RPBE gives a thin (100)-oriented layer of IrCo2Ni (approximately 10 Å in thickness, {100}-oriented with respect to the parent tetragonal axes) a density of electronic states g(E) within roughly 0.2 eV on either side of the Fermi level of 1.246 states/eV per atom, an electron spin polarization in an energy window around EF of -39.97 % and a largest local magnetic moment (spin contribution) of 1.990 μB.

r²SCAN predicts that a TiMo3N2(010) slab (Imm2, orthorhombic) (4.2-Å-thick slab) has a density of electronic states g(E) within roughly 0.2 eV on either side of the Fermi level of 0.634 states/eV per atom.

LDA predicts that the (001) surface of CoFe (Imma) (11.9 Å film) has a density of electronic states g(E) within roughly 0.2 eV on either side of the Fermi level of 0.833 states/eV per atom, an electron spin polarization in an energy window around EF of -58.44 % and a largest local magnetic moment (spin contribution) of 2.846 μB.

PBEsol gives an ordered FeSe0.5Te0.5(11-20) slab (P-6m2, hexagonal) (5.8-Å-thick slab) a density of electronic states g(E) within roughly 0.2 eV on either side of the Fermi level of 0.970 states/eV per atom, an electron spin polarization in an energy window around EF of -45.34 % and a largest local magnetic moment (spin contribution) of 1.621 μB.